Computed values

According to r2SCAN, MoGa$_2$ [Cmcm] has a modulus of elasticity in shear of 107 GPa and an elastic modulus of 264 GPa.

At the r2SCAN level, Ta2Nb3Te4 [C2/m] shows a modulus of elasticity in shear of 27 GPa and an elastic modulus of 69 GPa.

At the r2SCAN level, Cd$_4$Al$_6$O$_{13}$ [I$\bar{4}$3m] shows a modulus of elasticity in shear of 36 GPa and an elastic modulus of 98 GPa.

According to r2SCAN, CeCo2Si2 [I4/mmm] has a modulus of elasticity in shear of 76 GPa and an elastic modulus of 190 GPa.

At the r²SCAN+rVV10 level, hcp Zn [P63/mmc] shows a modulus of elasticity in shear of 49 GPa and an elastic modulus of 123 GPa. Experiment gives it a shear modulus of 41.9 GPa (hexagonal) and a Young's modulus of 105 GPa (hcp).

At the r2SCAN level, GeSiO$_4$ [Cmmm] shows a modulus of elasticity in shear of 183 GPa and an elastic modulus of 452 GPa.

At the r2SCAN level, Pt$_5$Hg$_3$ [P4/mmm] shows a modulus of elasticity in shear of 29 GPa and an elastic modulus of 82 GPa.

At the r2SCAN level, Li$_7$Ta$_{11}$N$_{16}$ [P2/m] shows a modulus of elasticity in shear of 157 GPa and an elastic modulus of 377 GPa.

At the r2SCAN level, La$_3$Se$_2$F$_2$ [R$\bar{3}$m] shows a modulus of elasticity in shear of 36 GPa and an elastic modulus of 93 GPa.

At the r2SCAN level, Na2Sn(PO4)2 [P-3] shows a modulus of elasticity in shear of 36 GPa and an elastic modulus of 91 GPa.

According to r2SCAN, UZr$_3$C$_4$ [P2/c] has a modulus of elasticity in shear of 144 GPa and an elastic modulus of 356 GPa.

According to r2SCAN, ThNi$_2$Si$_2$ [I4/mmm] has a modulus of elasticity in shear of 82 GPa and an elastic modulus of 210 GPa.

According to r2SCAN, Nb$_3$Sn [P4/mmm] has a modulus of elasticity in shear of 39 GPa and an elastic modulus of 108 GPa. As measured, Nb3Sn (A15, Pm-3n) has a Young's modulus of 130 GPa (polycrystal, 300 K, reacted layer, about 1-2 at.% Cu, slightly Sn-poor, vibrating reed).

At the r²SCAN+rVV10 level, Zr$_3$C$_2$ [P$\bar{3}$m1] shows a modulus of elasticity in shear of 56 GPa and an elastic modulus of 150 GPa.

According to r2SCAN, Co2H [Pbcn] has a modulus of elasticity in shear of 128 GPa and an elastic modulus of 323 GPa.

According to r2SCAN, Na$_3$AuO$_3$ [P4$_2$/mnm] has a modulus of elasticity in shear of 16 GPa and an elastic modulus of 44 GPa.

At the r²SCAN+U level, Sr$_5$Cu$_2$O$_8$ [I4/mmm] shows a modulus of elasticity in shear of 48 GPa and an elastic modulus of 125 GPa.

According to r²SCAN+U, SrNiO$_3$ [P6$_3$22] has a modulus of elasticity in shear of 50 GPa and an elastic modulus of 129 GPa.

At the r2SCAN level, Be2AlCN [P63/mmc] shows a modulus of elasticity in shear of 168 GPa and an elastic modulus of 397 GPa.

According to r²SCAN+rVV10, Cd2Zn2PSe2I [Pc] has a modulus of elasticity in shear of 18 GPa and an elastic modulus of 47 GPa.

At the r2SCAN level, KNaGaAlF6 [R3m] shows a modulus of elasticity in shear of 23 GPa and an elastic modulus of 58 GPa.

According to PBEsol, NaCa2NTe [P4/mmm] has a modulus of elasticity in shear of 42 GPa and an elastic modulus of 100 GPa.

According to r²SCAN+rVV10, Sr$_3$BiAs$_3$ [P2$_1$3] has a modulus of elasticity in shear of 23 GPa and an elastic modulus of 57 GPa.

At the r2SCAN level, ZnAl$_2$SiN$_4$ [Pc] shows a modulus of elasticity in shear of 128 GPa and an elastic modulus of 319 GPa.

At the PBEsol level, C14 HfAl$_2$ [P6$_3$/mmc] shows a modulus of elasticity in shear of 94 GPa and an elastic modulus of 226 GPa.

At the r²SCAN+rVV10 level, Sn$_{31}$MoSe$_{32}$ [Cm] shows a modulus of elasticity in shear of 19 GPa and an elastic modulus of 47 GPa.

At the r2SCAN level, Cs$_6$Cu$_{12}$ScTi$_2$Mo$_2$ReTe$_8$Se$_{12}$S$_4$ [C2] shows a modulus of elasticity in shear of 12 GPa and an elastic modulus of 29 GPa.

According to r2SCAN, LiMoN$_2$ [R3m] has a modulus of elasticity in shear of 80 GPa and an elastic modulus of 208 GPa.

At the r2SCAN level, SrCaO$_2$ [I4$_1$/amd] shows a modulus of elasticity in shear of 68 GPa and an elastic modulus of 167 GPa.

At the r²SCAN+rVV10 level, Pd$_2$V$_5$Mo$_2$N$_6$ [P3m1] shows a modulus of elasticity in shear of 165 GPa and an elastic modulus of 420 GPa.

At the r²SCAN+rVV10 level, Sr(NO$_3$)$_2$ [P2$_1$/c] shows a modulus of elasticity in shear of 11 GPa and an elastic modulus of 30 GPa. When Sr(NO3)2 (Pa-3) is measured, the shear modulus is 13.8 GPa (298 K, Hill average of single-crystal elastic constants) and the Young's modulus is 30.9 GPa (293 K, Hill average of single-crystal elastic constants).

At the r2SCAN level, Mg4Mo6O15 [Fmm2] shows a modulus of elasticity in shear of 91 GPa and an elastic modulus of 224 GPa.